Calculated properties

Sn3GeS2Se6 (P3m1), +1.6% biaxial strain in the (0001) plane by LDA -> E_strain 4.018 meV atom⁻¹, average in-plane stress (σ_xx + σ_yy)/2 (tensile > 0) 1.450 GPa
ZnAl4As4S (R3m, rhombohedral) by AM05 -> reciprocal of the direction-averaged inverse hole effective mass 0.297 m₀
LiCuSc2Se4 (I-42m, tetragonal), [100], [001] shear strain component = +1.8% by vdW-DF2 -> E_strain 0.410 meV atom⁻¹, shear stress τ 0.268 GPa
AgCuAl4 (R-3m, rhombohedral) by PET-MAD-S 1.6 (machine-learned potential) (remark: without LO-TO splitting) -> highest Γ-point phonon frequency 280 cm^-1
SnSi4Ge2C (Pm, monoclinic), +2% biaxial (001) strain at constant perpendicular cell length by PET-OMAD-S (machine-learned potential) -> E_strain 8.827 meV atom⁻¹, average in-plane stress (σ_xx + σ_yy)/2 (tensile > 0) 3.534 GPa
Cs2RbCl3 (P-3m1) by HSE06+BSE -> electron–hole binding energy of the lowest direct excitonic state 1.056 eV, optical gap (lowest bright exciton) 5.098 eV, real part of the complex refractive index at 589 nm with excitonic effects 1.700
IrRhZnGa (F-43m, cubic) by GGA-PBEsol -> C44 116.8 GPa, VRH Poisson's ratio 0.309, isotropic aggregate V_P 5.210 km/s, polycrystalline transverse sound velocity 2.740 km/s, Debye temperature derived from elastic moduli 384.5 K
Sc3Ru3BP2 (P-62m, hexagonal) by GGA-PBEsol -> room-temperature resistivity 36.9 μΩ·cm